First-principles data

YMg9Pd3 [C2/m]
functional: DFT (r2SCAN)
hyperbolic window width: 0.00 eV
interband ε2 averaged over 800–2500 nm: 52

Ca-Pd-Sn compound CaPdSn2 [Cmcm]
functional: DFT (r2SCAN)
color coordinate L*: 77
a* (CIELAB colour): -1
yellowness (b*): -1
chroma (C*ab): 1

GaPb2SbS5 [Cmc2_1]
functional: DFT (r2SCAN)
average Bader volume per Pb atom: 24.0 Å^3
average Bader volume per Ga atom: 12.4 Å^3
average Bader volume per Sb atom: 21.7 Å^3
average Bader volume per S atom: 27.4 Å^3

KUBr6 [C2/m]
functional: hybrid DFT (HSE06)
theoretical minimum direct energy gap: 2.77 eV